Calculations on Cs2NaMnH6 (P-3m1) (all spins aligned parallel) with AM05 yield a largest spin moment on one atom of 1.595 μB. Calculations on C14H20CuF12N2O2 (P2/c) with LDA yield a largest spin moment on one atom of 0.507 μB. With SCAN, we obtain for H4Pb2CuO4Br2 (P4mm) a largest spin moment on one atom of 0.688 μB. With PBEsol+SOC, we obtain for Eu4Sb2O (I4/mmm) (biaxially strained by +2.4% in the (001) plane) a largest spin moment on one atom of 6.601 μB and a largest orbital moment on one atom, in size of 0.272 μB. Calculations on MgZnV2O6 (Amm2) (spins 120° spiral) with HSE06 yield a largest spin moment on one atom of 1.028 μB. With GGA-PBEsol, we obtain for Na2MnSiSe4 (P-4) (+1% biaxial strain in the (100) plane) a largest spin moment on one atom of 4.037 μB, an energy relative to the unstrained cell of 0.513 meV/atom and a mean in-plane stress, positive in tension of 0.414 GPa. With B1WC, we obtain for Rb2MnBr4 (Fmmm) a largest spin moment on one atom of 4.480 μB. With r²SCAN, we obtain for SrCoPdO6 (P-31m) (+2% axial strain along [0001] at fixed cross-section) a largest spin moment on one atom of 1.136 μB and a uniaxial stress, positive in tension of 2.295 GPa. Calculations on Li3NiO2 (P42/mnm) with HSE06 yield a largest spin moment on one atom of 0.937 μB. With HLE16, we obtain for Sr2CoN2O8 (C2/m) (under 8 GPa pressure) a largest spin moment on one atom of 2.521 μB. Calculations on TiMn2Pt (P4/mmm) (all spins aligned parallel) with LDA yield a largest spin moment on one atom of 1.821 μB. With SOGGA, we obtain for Na3PuO4 (Fmmm) (biaxially strained by +2.4% in the (001) plane) a largest spin moment on one atom of 3.306 μB. Calculations on InFeGaF6 (C2) (magnetic moments in a 90° spiral) with WC yield a largest spin moment on one atom of 3.634 μB and an energy relative to the parallel start of 0.618 meV per Fe atom. With r²SCAN, we obtain for GeMn3NiO7 (P63) a largest spin moment on one atom of 4.150 μB. With WC, we obtain for CrTi2SiC4 (P3m1) a largest spin moment on one atom of 1.876 μB. Calculations on Rh2Ni3 (Immm) (biaxially strained by +0.75% in the (001) plane) with GGA-PBEsol (remark: doubtful) yield a largest spin moment on one atom of 0.118 μB.